DFT-r2SCAN run on Rh4Sn3Pb5 (space group P-43m, No. 215), [110] axis strained by +2.4%, remaining dimensions unchanged finished: nearest-neighbor distance averaged over all atoms = 2.815 Å, min. Pb–1NN distance = 2.769 Å, largest Pb–ligand distance in the first coordination shell = 3.303 Å